First-principles data

When W₂Tc₂O₁₃ in #2 is calculated with r2SCAN+rVV10, the bulk modulus is 44 GPa.
We ran r2SCAN+rVV10 on NaPaSb₂ in #166 and found that its bulk modulus is 35 GPa.
We ran DFT (r2SCAN) on La₃Al₂B₃O₁₂ in #230 and found that its bulk modulus is 205 GPa.
When Ti₃WN₅ in #156 is calculated with DFT (r2SCAN), the bulk modulus is 309 GPa.